When the (112̄0) face of rhombohedral MgSr₂Zn in R3m, rhombohedral (9.5 Å film) is calculated with PBEsol, the DOS within ~0.2 eV of E_F is 1.088 states/eV per atom. When the (010) face of monoclinic Ag₇Au₂Ga₂ in C2/m, monoclinic (4.0 Å film) is calculated with vdW-DF-C09 (remark: doubtful), the DOS within ~0.2 eV of E_F is 0.365 states/eV per atom. We ran PBEsol on the (110) face of tetragonal Ag₂Al₂Y in P4/nmm, tetragonal (8.5 Å film) and found that its DOS within ~0.2 eV of E_F is 0.608 states/eV per atom. When the (001) face of orthorhombic Pt₅RhTa₆ in Immm, orthorhombic (5.9 Å film) is calculated with r²SCAN+SOC, the DOS within ~0.2 eV of E_F is 0.727 states/eV per atom. When a (100)-oriented film of Ag₂CuMg (about 10 Å thick ({110} on the underlying tetragonal axes), with Pd for the outermost Ag) is calculated with HSE06 (remark: doubtful), the DOS within ~0.2 eV of E_F is 0.220 states/eV per atom. When the (001) face of monoclinic Au₂Sn₂Sr₃ in C2/m, monoclinic (22.7 Å film) is calculated with r²SCAN+D3(BJ)-ATM, the DOS within ~0.2 eV of E_F is 0.647 states/eV per atom. When the (11-20) surface of V2NAs in P63/mmc (4.6 Å film) is calculated with HSE06, the DOS within ~0.2 eV of E_F is 0.267 states/eV per atom. When the (101) face of tetragonal Al₂CaZn₄ in I4/mmm, tetragonal (8.2 Å film) is calculated with r²SCAN (remark: doubtful), the DOS within ~0.2 eV of E_F is 0.415 states/eV per atom. When the (11-20) surface of CoCu5Al in R3m (3.8 Å film) is calculated with PBEsol (remark: doubtful), the DOS within ~0.2 eV of E_F is 0.651 states/eV per atom. We ran LDA on a (100)-oriented film of Au₂BiPd₂ (about 14 Å thick (on the ordered crystal's own axes)) and found that its DOS within ~0.2 eV of E_F is 0.525 states/eV per atom. We ran HISS on a sheet of NbCoTe2 in Cmce (2 layers) and found that its DOS within ~0.2 eV of E_F is 0.296 states/eV per atom. We ran SCAN+rVV10 on the (100) face of tetragonal Hg₂In₂Sr in I4/mmm, tetragonal (6.9 Å film) (remark: doubtful) and found that its DOS within ~0.2 eV of E_F is 0.623 states/eV per atom.